Computed values

We ran LDA on PbHfSi4N8 (space group R3m, rhombohedral) (remark: doubtful: the gap is so narrow that the bands may be inverted) and found that its electron effective mass is 0.22 m_0.

We ran BLYP on Sn2GeSiO8 (space group P2/m) and found that its electron effective mass is 0.25 m_0.

When GaBP2 (space group P3m1, trigonal) is calculated with PBEsol (remark: doubtful: the gap is so narrow that the bands may be inverted), the electron effective mass is 0.32 m_0.

We ran PBEsol on AgLiCO3 (space group P21, monoclinic) and found that its electron effective mass is 0.96 m_0.

We ran PBEsol on Zr2SrBaO6 (space group Imm2, orthorhombic) and found that its electron effective mass is 0.66 m_0.

We ran GLLB-SC on Zn3SeTe2 (space group P3m1, trigonal) and found that its electron effective mass is 0.12 m_0.

We ran rev-vdW-DF2 on a 2D form of W2SSe2Te (space group Cm, monoclinic) (1 layer thick) and found that its electron effective mass is 0.49 m_0.

When a 2D form of PtSn2S3Se3 (space group Cm, monoclinic) (1 layer thick) is calculated with r2SCAN+rVV10, the electron effective mass is 0.99 m_0.

When a 2D form of Bi2Sb2SeTe5 (space group Pm, monoclinic) (2-layer-thick film) is calculated with vdW-DF-cx, the electron effective mass is 0.09 m_0.

We ran PBE+D3(BJ) on ReTaS4 (space group Pm, monoclinic) and found that its electron effective mass is 0.65 m_0.

When a 2D form of GeSb2SeTe3 (space group R3m, rhombohedral) (1 layer thick) is calculated with rev-vdW-DF2 (remark: doubtful: the gap is so narrow that the bands may be inverted), the electron effective mass is 0.10 m_0.

When SnPbRb2Cl6 (space group P4/m, tetragonal) is calculated with PBEsol, the electron effective mass is 0.25 m_0.

We ran PBE+D3(BJ) on BiSbSe2Te (space group R-3m, rhombohedral) and found that its electron effective mass is 0.12 m_0.

When TiZrHfPb3O9 (space group P3m1, trigonal) is calculated with r²SCAN, the electron effective mass is 1.46 m_0.

We ran rev-vdW-DF2 on a 2D form of SnO (tin monoxide) (space group Pmn21, orthorhombic) (1 layer thick) (remark: doubtful) and found that its electron effective mass is 0.57 m_0.

When a 2D form of alpha-molybdenum trioxide (2-layer-thick film) is calculated with GLLB-SC, the electron effective mass is 0.68 m_0.